Calculated properties

adsorbate-free Cu(100), C atom (in CH3In; bonded to 3 H and In) of reacted InMe3 (split into CH3In (on Cu) and 2 × CH3 (on Cu)), θ = 0.99 nm⁻² by r²SCAN ΔSCF on r²SCAN+rVV10 geometries (remark: not checked against measurements; other products may be lower) -> initial-state part of the C 1s shift (relative to C bonded to 3 H and In in gaseous InMe3, after adding the adsorbate-free surface's work function) 1.16 eV
bare Mo(110), C atom (bonded to H, 2 C and Ru; one of 4 alike) of intact adsorbed Ru(EtCp)2, coverage 0.89 per nm² by r²SCAN ΔSCF on r²SCAN+rVV10 geometries (remark: not checked against measurements; partly dissociated, with a bond stretched by over 18%) -> initial-state part of the C 1s shift (relative to C bonded to H, 2 C and Ru in gaseous Ru(EtCp)2, a mean over 4 such atoms, after adding the adsorbate-free surface's work function) 1.53 eV
Ge(100)(2×1) with 0.5 ML OH and 0.5 ML H paired on each dimer, with OH confined to one side of the row, C atom (in C5H2F6O2; bonded to 2 C and O) of reacted hexafluoroacetylacetone (enol) (turned into C5H3F6O3 (with OH from the slab, on Ge)), θ = 0.78 nm⁻² by r²SCAN ΔSCF on r²SCAN+rVV10 geometries (remark: not checked against measurements; other products may be lower) -> initial-state part of the C 1s shift (relative to C bonded to O and 2 C in gaseous Hhfac, 1.31, 1.36 and 1.52 Å from its heavy neighbours) -1.30 eV
SiO2 on the polar faces of 4H-SiC, C atom (bonded to 3 Si at 1.77 to 1.78 Å; 2.1 Å from the defect's centre; 5.9 Å into the 4H-SiC from the interface at the C face (000-1) of 4H-SiC) at a Si vacancy (charge -3; spin moment 1 μB; 3.8 Å into the 4H-SiC from the interface at the C face (000-1) of 4H-SiC) in a stack by PBEsol ΔSCF on HSE06 geometries (remark: atoms' shifts narrowly missed their lab check; one small model of the interface) -> initial-state part of the C 1s shift (relative to the mean line inside the 4H-SiC without the defect) -2.63 eV, final-state (screening) part of the C 1s shift (relative to the mean line inside the 4H-SiC without the defect) -0.25 eV